DFT results

compound; system; functional; remark; q_Al (IAO, ground state) [e]
Al2O3 on Si(001); "Al atom (bonded to 5 O at 1.77 to 2.04 Å; 2.6 Å from the defect's centre; 2.0 Å into the amorphous Al2O3 from the interface) at an O vacancy with added 2 H (charge 0; 0.2 Å into the Si from the interface) in a stack"; DFT-HSE06; "one small model of the interface; includes a wider rearrangement of the stack"; 1.32
pseudomorphic Al0.25Ga0.75As on GaAs(001); "Al atom (bonded to 1 Ga at 2.41 Å and 3 As at 2.46 Å; bonded to the added Ga; 3.5 Å into the Al0.25Ga0.75As from the interface) at Ga on As's site (charge -1; spin moment 1 μB; 4.9 Å into the Al0.25Ga0.75As from the interface) in a stack"; DFT-HSE06; "one small model of the interface; the alloy is an ordered stand-in; not converged with the cell's size"; 0.21
a-Al2O3-coated a-InGa3Zn2O8; "Al atom (bonded to 5 O at 1.79 to 2.02 Å; bonded to the added O; 2.6 Å into the amorphous Al2O3 from the interface) at interstitial O (charge +1; spin moment 1 μB; 2.2 Å into the amorphous Al2O3 from the interface) in a stack"; DFT-HSE06; "one small model of the interface; includes a wider rearrangement of the stack"; 1.30